Simulation summary

r²SCAN run on Hg1 K4 P2 (No. 166), +1% equibiaxial strain in (112̄0), other strain components zero finished: E_strain = 0.941 meV atom⁻¹, direction-averaged in-plane stress σip (positive for tension) = 0.447 GPa
GGA-PBEsol run on ordered Mg₀.₂₅Hg₀.₅Zn₀.₂₅Te (No. 160), R3m ordering, 10% unlike pairs finished: volume = 32.6 Å³/atom
GLLB-SC run on Ge1 O8 Zr3 (No. 121), P = 1.5 GPa (remark: doubtful) finished: harmonic average of the effective mass of holes over crystal directions = 2.222 mₑ
GGA-PBEsol run on Ag3 P1 Se4 (No. 31) finished: volume = 23.3 Å³/atom